Simulation summary

## junction between Hg₀.₅Cd₀.₅Se₀.₆₈₇₅Te₀.₃₁₂₅ and Ga₀.₁₂₅In₀.₈₇₅As grown on InAs₀.₉₃₇₅Sb₀.₀₆₂₅(110)
HSE06+SOC results
calculated E_g(Hg₀.₅Cd₀.₅Se₀.₆₈₇₅Te₀.₃₁₂₅): 0.349 eV

## junction between In₀.₃₇₅Ga₀.₆₂₅P₀.₃₇₅Sb₀.₆₂₅ and Cd₀.₂₅Zn₀.₇₅Se grown on InP(110)
HSE06+SOC results
calculated E_g(In₀.₃₇₅Ga₀.₆₂₅P₀.₃₇₅Sb₀.₆₂₅): 0.734 eV

## junction between Al₀.₆₈₇₅In₀.₃₁₂₅N and GaN grown on GaN(0001)
HSE06+SOC results
remark: the electron barrier from the first layer into the second missed its lab check
calculated E_g(Al0.6875In0.3125N): 3.204 eV

## junction between InSb0.3125As0.6875 and In0.375Ga0.625As0.0625Sb0.9375 grown on InSb0.3125As0.6875(001)
HSE06+SOC results
calculated E_g(InSb0.3125As0.6875): 0.073 eV
calculated E_g(In₀.₃₇₅Ga₀.₆₂₅As₀.₀₆₂₅Sb₀.₉₃₇₅): 0.273 eV

## junction between Al₀.₆₈₇₅In₀.₃₁₂₅N and Ga₀.₇₅Al₀.₂₅N grown on GaN(101̄0)
HSE06+SOC results
remark: the electron barrier from the first layer into the second missed its lab check
calculated E_g(Al0.6875In0.3125N): 3.229 eV

## In0.125Al0.375Ga0.5N/GaN on GaN(0001)
HSE06+SOC results
remark: the electron barrier from the first layer into the second missed its lab check
calculated E_g(In₀.₁₂₅Al₀.₃₇₅Ga₀.₅N): 3.436 eV